| Compound | Case | Method | Remark | Energy of the transition state with respect to the separated reactants [eV] | Surface reaction barrier starting from the adsorbed state [eV] | Shift of the transition-state energy by the inhibitor, inhibited less uninhibited surface, each at its best site [eV] |
|---|---|---|---|---|---|---|
| methylated amorphous SiO2 (a model of SiOCH), with 2.8 Si-CH3 and 1.4 OH per nm² | reaction O-H* + Ru(EtCp)(dmpd) → O-Ru(EtCp)* + Hdmpd (Ru(EtCp)(dmpd) = (2,4-dimethylpentadienyl)(ethylcyclopentadienyl)ruthenium) at a full inhibitor layer of acetic acid (bound by AcOH + OH* → C2H3O2* + H2O; 0.7 per nm²), 1.45 nm² cell | r²SCAN+rVV10 | not checked against measurements; one patch of a glass that a learned potential made; the slab may have a lower form; the top may be a constrained point on the way into the layer | 0.90 | 1.58 | 0.47 |